DFT results

We ran r2SCAN+rVV10 on BaSrSiS4 (space group P21/m) and found that its shear modulus is 18.5 GPa, its modulus of elasticity in tension is 47.8 GPa, its Poisson ratio (ν) is 0.29, its calculated density is 3.55 g/cm3, its B is 36.9 GPa and its elastic anisotropy index Aᵁ is 2.5. When monoclinic potassium silver fluoride (K₃AgF₇) (space group Cm) is calculated with r2SCAN shifted to the HSE06 gap, the refractive index at 589 nm for light polarized at 50° to a is 1.84, the n_b(589 nm) is 1.86 and the refractive index at 589 nm at 31° to the c axis is 2.49. We ran r2SCAN+U on Rb2Ni(SO4)2·6H2O (space group P21/c) and found that its V_zz at the Rb nucleus is 1.47 ×10²¹ V/m², its asymmetry parameter η of the Rb EFG tensor is 0.79, its size of the Rb NMR quadrupolar coupling C_Q is 4.73 MHz, its highest NQR transition frequency for Rb is 2.60 MHz, its V_zz at the Ni nucleus is -2.79 ×10²¹ V/m² and its asymmetry parameter η of the Ni EFG tensor is 0.40. We ran r²SCAN on Sc2TiZn3 (space group P4/mmm) and found that its size of the Ti NMR quadrupolar coupling C_Q is 5.51 MHz and its highest NQR transition frequency for Ti is 1.10 MHz.